{"formula": "K2MgPt2O6", "sg": "C2/m", "xc": "r2SCAN meta-GGA", "cohesive energy with SOC [eV atom⁻¹]": 4.29}
{"formula": "Ti2Ni-type Hf2Pt", "xc": "r2SCAN meta-GGA", "cohesive energy with SOC [eV atom⁻¹]": 6.59}
{"formula": "Y8PtS3", "sg": "P63mc", "xc": "r²SCAN+rVV10", "cohesive energy with SOC [eV atom⁻¹]": 5.40}
{"formula": "CaPtO3", "sg": "R-3", "xc": "r2SCAN meta-GGA", "cohesive energy with SOC [eV atom⁻¹]": 4.89}
{"formula": "V6WRu", "sg": "Amm2", "xc": "r2SCAN meta-GGA", "cohesive energy with SOC [eV atom⁻¹]": 5.38}
{"formula": "MgPtF6", "sg": "C2/m", "xc": "r²SCAN+rVV10", "cohesive energy with SOC [eV atom⁻¹]": 4.00}
{"formula": "magnesium tungsten oxide", "sg": "C2/c", "xc": "r2SCAN meta-GGA", "cohesive energy with SOC [eV atom⁻¹]": 6.00}
{"formula": "rubidium tetrathiotungstate", "sg": "Pnma", "xc": "r²SCAN+rVV10", "cohesive energy with SOC [eV atom⁻¹]": 4.29}
{"formula": "ordered Zr0.5Ti0.5FeIrAl", "sg": "P-4m2", "xc": "r2SCAN meta-GGA", "cohesive energy with SOC [eV atom⁻¹]": 5.62}
{"formula": "CaPtCl6", "sg": "C2/c", "xc": "r²SCAN+rVV10", "cohesive energy with SOC [eV atom⁻¹]": 3.41}
{"formula": "Li3PtO4", "sg": "P2/c", "xc": "r2SCAN meta-GGA", "cohesive energy with SOC [eV atom⁻¹]": 4.17}
{"formula": "NaPtF5", "sg": "C2/c", "xc": "r2SCAN meta-GGA", "cohesive energy with SOC [eV atom⁻¹]": 3.50}
{"formula": "K2Hf2S5", "sg": "C2/c", "xc": "r²SCAN+rVV10", "cohesive energy with SOC [eV atom⁻¹]": 5.04}
{"formula": "LiTaS3", "sg": "C2/m", "xc": "r2SCAN meta-GGA", "cohesive energy with SOC [eV atom⁻¹]": 4.79}
{"formula": "K3Ta2BS11", "sg": "Cc", "xc": "r²SCAN+rVV10", "cohesive energy with SOC [eV atom⁻¹]": 4.46}
{"formula": "Ca2PtO4", "sg": "Imma", "xc": "r2SCAN meta-GGA", "cohesive energy with SOC [eV atom⁻¹]": 5.09}
{"formula": "Li4PtRuO6", "sg": "C2", "xc": "r2SCAN meta-GGA", "cohesive energy with SOC [eV atom⁻¹]": 4.48}
{"formula": "Ca2Al2Hf2O9", "sg": "Pbcn", "xc": "r2SCAN meta-GGA", "cohesive energy with SOC [eV atom⁻¹]": 6.81}
{"formula": "tungstic oxide", "sg": "R-3c", "xc": "r2SCAN meta-GGA", "cohesive energy with SOC [eV atom⁻¹]": 6.29, "experiment": "WO3 (P21/c): cohesive energy = 2439.8 kJ/mol (enthalpy of atomisation at 298.15 K)"}
{"formula": "sodium tantalum oxide", "sg": "Cmcm", "xc": "r2SCAN meta-GGA", "cohesive energy with SOC [eV atom⁻¹]": 6.32}
{"formula": "K3IrF6", "sg": "P21/c", "xc": "r2SCAN meta-GGA", "cohesive energy with SOC [eV atom⁻¹]": 3.95}
{"formula": "Mg2HfPt", "sg": "F-43m", "xc": "r2SCAN meta-GGA", "cohesive energy with SOC [eV atom⁻¹]": 4.22}
{"formula": "Na3PtO4", "sg": "P2/c", "xc": "r2SCAN meta-GGA", "cohesive energy with SOC [eV atom⁻¹]": 3.78}
{"formula": "Rb2Li14Hf3O14", "sg": "Immm", "xc": "r2SCAN meta-GGA", "cohesive energy with SOC [eV atom⁻¹]": 4.98}
{"formula": "CaOs2O6", "sg": "P-31m", "xc": "r2SCAN meta-GGA", "cohesive energy with SOC [eV atom⁻¹]": 5.52}
{"formula": "Na5OsO4N", "sg": "Cmcm", "xc": "r2SCAN meta-GGA", "cohesive energy with SOC [eV atom⁻¹]": 3.97}
{"formula": "HfVRhAl", "sg": "F-43m", "xc": "r2SCAN meta-GGA", "cohesive energy with SOC [eV atom⁻¹]": 5.63}
{"formula": "OsO(PO4)", "sg": "C2/c", "xc": "r2SCAN meta-GGA", "cohesive energy with SOC [eV atom⁻¹]": 5.33}
{"formula": "ZnTa2O6", "sg": "Imm2", "xc": "r2SCAN meta-GGA", "cohesive energy with SOC [eV atom⁻¹]": 6.47}
{"formula": "Ta3SCl7", "sg": "Cm", "xc": "r²SCAN+rVV10", "cohesive energy with SOC [eV atom⁻¹]": 4.81}
{"formula": "KHfON", "sg": "Pca21", "xc": "r2SCAN meta-GGA", "cohesive energy with SOC [eV atom⁻¹]": 5.72}
{"formula": "YIrC", "sg": "P42/mmc", "xc": "r2SCAN meta-GGA", "cohesive energy with SOC [eV atom⁻¹]": 6.65}